crystal & space group & theory & remark & total magnetic moment per atom [Bohr magnetons per atom] \\
\hline
CrSrF$_{4}$ & I4/mcm, no. 140 & r²SCAN+U & the magnetic order is undecided & 0.67 \\
magnesium zirconate & R3c, no. 161 & r2SCAN meta-GGA & - & 0.00 \\
BaUSi2O8 & Cmcm & r2SCAN meta-GGA & - & 0.00 \\
Th3B2N3 & Cmmm & r²SCAN+rVV10 & - & 0.00 \\
scheelite-type barium molybdate & I4$_{1}$/a, no. 88 & r²SCAN+U & - & 0.00 \\
Cu$_{2}$SiTe$_{3}$ & Cc, no. 9 & r²SCAN+rVV10 & - & 0.00 \\
NiMn$_{3}$ & I4/mmm, no. 139 & revTPSS & - & 0.00 \\
Sn$_{2}$Pt$_{3}$Mg$_{2}$ & R3m, no. 160 & r2SCAN meta-GGA & - & 0.00 \\